Computed values

Q: What does PBEsol+D3(BJ) give for NaTlS [P3m1]?
A: The K_0 is 26 GPa.

Q: What does MACE-MPA-0 (machine-learned potential) give for BeCdSn2As4 [I-42m]?
A: The K_0 is 58 GPa.